DFT results

hybrid DFT (HSE06) gives a PuBr3-type DyCl3(021) slab (top layer Cl, then Dy, from the bulk band edges) (remark: 4f levels left out) an EA of 3.78 eV.
DFT (r2SCAN) predicts that a Pt2AuZn4(010) slab (#65) (top layer Pt, then 2 Zn) has a work function φ of 4.78 eV.
hybrid DFT (HSE06) predicts that a random alloy of SrBiSbO6 (P-31m) has a computed band gap including spin-orbit coupling of 3.29 eV, a computed direct gap E_g^dir of 3.45 eV and a computed band-gap bowing of 2.11 eV.
r2SCAN+rVV10 gives GdInI6 (#5) a net spin moment of 0.88 μB/atom.
DFT (r2SCAN) predicts that a Cs2(UO2)2(SO4)3(001) slab (#113) (top layer a half layer of Cs, then Cs, from the bulk band edges) has a VBM depth below vacuum of 6.18 eV.
DFT (r2SCAN) gives In and Zr on each other's sites in Zr2InN (P63/mmc) (charge: 0) a formation energy of a pair of neighbouring anti-site defects of 3.72 eV.
DFT (r2SCAN) gives copper dissolved at low concentration in HfMnSb2 (#164) (remark: it replaces Mn) a solution energy at the solubility limit of 0.47 eV and a misfit volume ΔV of -5.5 Å³ per solute atom.
r2SCAN+U gives the (101) surface of Ba2FeGe2O7 (P-421m) (ending in O over Ba, 2 O, Ge and FeO) an azimuthally averaged tensile surface stress of 0.3 N/m.
hybrid DFT (HSE06) predicts that interstitial N in Zr3O3N2 (Cmcm) (remark: further charges may be stable) has a transition level ε(+3/+1) measured from the VBM of 1.39 eV, a transition level ε(+3/+1) measured down from the CBM of 2.69 eV, a transition level ε(+1/0) measured from the VBM of 1.58 eV, a transition level ε(+1/0) measured down from the CBM of 2.50 eV, a transition level ε(0/-1) measured from the VBM of 1.98 eV and a transition level ε(0/-1) measured down from the CBM of 2.10 eV.
RPA+ on r2SCAN's orbitals predicts that Cl_i diffusion in 3C-SiC (1- charge state) (remark: At the lowest form or the saddle a carrier is only weakly bound, and spreads over much of the supercell; r2SCAN's gap at that k-point is only 0.35 eV in one structure, and the RPA is unsure at small gaps; this method missed its lab check) has an energy barrier for migration in three dimensions of 1.49 eV.
DFT (r2SCAN) predicts that a Ca2LaRh(001) slab (#63) (top layer Ca, then LaRh) has a work function φ of 2.57 eV.
r2SCAN+rVV10 gives a chalcopyrite InGaAs2(101) slab (top layer a half layer of As, then In) a displacement of surface arsenic atoms away from the middle of the slab of -0.28 Å.